First-principles data

We ran ωB97M-V//ωB97X-D3(BJ) on the gas-phase abstraction Rh(Me-amd)(CO)2 + F → Rh(CH3NC(CH3)NCH2)(CO)2 + HF (Me-amd: N,N'-dimethylacetamidinate) and found that its κ_Eck at 100 °C for the highest-lying TS is 1, its κ_Eck at 200 °C for the highest-lying TS is 1, its κ_Eck at 300 °C for the highest-lying TS is 1 and its κ_Eck at 400 °C for the highest-lying TS is 1.
We ran ωB97M-V//ωB97X-D3(BJ) on SiCl(CH3)3 + CH3SH → SiCl(CH3)2(SCH3) + CH4 (gas-phase protonolysis) and found that its κ_Eck at 100 °C for the highest-lying TS is 1.7, its κ_Eck at 200 °C for the highest-lying TS is 1.4, its κ_Eck at 300 °C for the highest-lying TS is 1.2 and its κ_Eck at 400 °C for the highest-lying TS is 1.2.